DFT results

* inverse spinel magnesium orthotitanate (No. 74), +3% isotropic strain within the (001) plane: GGA-PBEsol (remark: doubtful) hole effective mass mh* harmonically averaged over directions 2.799 m_e
* TiSn3SSe7 (No. 156), external pressure of 4 GPa: r2SCAN+D3(BJ) volumetric strain -9.097 %
* Au4AlGa3Te8 (P1): r²SCAN computed direct gap Eg,dir 1.389 eV
* NaGaS2 (No. 122): PET-OMAD-S (machine-learned potential) Hill-averaged shear modulus GH 13.92 GPa, E_Hill 36.82 GPa, second-order elastic constant C11 75.52 GPa, second-order elastic constant C12 28.77 GPa, second-order elastic constant C13 29.12 GPa, second-order elastic constant C33 29.71 GPa
* YAu2SnAl (No. 129): r²SCAN average volume per atom 21.3 Å^3/atom
* B4P3As (I-42m), -1% uniaxial strain along [001]: GGA-PBEsol lattice constant a 4.593 Å, lattice constant c 9.072 Å, ρ 3.663 g/cm³, ⟨dNN⟩ 1.965 Å, minimum first-shell distance around As 2.049 Å, first-shell As bond distance (max.) 2.049 Å
* C7H5ClO2 (No. 4): rVV10 (remark: doubtful: the cell isn't fully relaxed) electron band mass 4.07 m_e
* C10H10Br2N2 (P-1), at 1 GPa: HSE06+D3(BJ) computed direct gap Eg,dir 2.229 eV
* Cd2AsN3 (No. 36): MACE-MPA-0 (machine-learned potential) min. optical phonon freq. at Γ (imag. as negative) 75.14 1/cm
* Ba2Au4Zn3Ga (No. 115): LDA (remark: doubtful: it includes the strain energy of another functional's geometry) E_f -0.49 eV/atom
* ZrS (F-43m): LDA E_f -1.13 eV/atom
* delafossite ScAgO2 (R-3m): r²SCAN second-order elastic constant C33 354.9 GPa, second-order elastic constant C44 11.29 GPa, νH 0.367